Formula & Space group & Theory & Result \\
\hline
YbYAl6(BO3)8 & R32, No. 155 & DFT-r2SCAN & average Bader charge of Yb 2.25 e; average Bader charge of Y 2.32 e; average Bader charge of Al 2.61 e; average Bader charge of B 2.43 e; average Bader charge of O -1.65 e \\
Ca4RhAu3 & R-3m, No. 166 & DFT-r2SCAN & average Bader charge of Ca 1.36 e; average Bader charge of Rh -1.47 e; average Bader charge of Au -1.32 e \\
MoCoSi & P2_1/m, No. 11 & DFT-r2SCAN & average Bader charge of Mo 0.60 e; average Bader charge of Co -0.45 e; average Bader charge of Si -0.15 e \\
Y2Pd2Ge & C2/c, No. 15 & DFT-r2SCAN & average Bader charge of Y 1.66 e; average Bader charge of Pd -1.12 e; average Bader charge of Ge -1.07 e \\
rutile CrO2 & P42/mnm & r2SCAN+U & average Bader charge of Cr 2.09 e; average Bader charge of O -1.04 e \\
UNF & P4/nmm, No. 129 & DFT-r2SCAN & average Bader charge of U 2.40 e; average Bader charge of N -1.57 e; average Bader charge of F -0.83 e \\
FeAl5 & Pmma, No. 51 & DFT-r2SCAN & average Bader charge of Fe -3.99 e; average Bader charge of Al 0.80 e \\
TlMnVCl6 & C2, No. 5 & r2SCAN+U+rVV10 & average Bader charge of Tl 0.80 e; average Bader charge of Mn 1.46 e; average Bader charge of V 1.79 e; average Bader charge of Cl -0.67 e \\
WMn2 & P6_3/mmc, No. 194 & DFT-r2SCAN & average Bader charge of W 0.03 e; average Bader charge of Mn -0.02 e \\
Ca2Pt4Al3Sn & P-4m2, No. 115 & DFT-r2SCAN & average Bader charge of Ca 1.47 e; average Bader charge of Pt -2.25 e; average Bader charge of Al 1.87 e; average Bader charge of Sn 0.47 e \\
Mg2CuGa8 & P4/mmm, No. 123 & DFT-r2SCAN & average Bader charge of Mg 1.59 e; average Bader charge of Cu -0.37 e; average Bader charge of Ga -0.35 e \\
Li3Cu4NiO8 & C2/m, No. 12 & r2SCAN+U & average Bader charge of Li 0.91 e; average Bader charge of Cu 1.23 e; average Bader charge of Ni 1.44 e; average Bader charge of O -1.13 e \\